Compound & Symmetry & System & Theory & Theoretical HOMO-LUMO energy gap ΔEHL [eV] \\
\hline
GeSi7 & C2/m & Sb substituting for Ge, 1 in 6 & r2SCAN meta-GGA & 0.000 \\
OsClBr3 & Cc, No. 9 & - & r2SCAN meta-GGA & 0.122 \\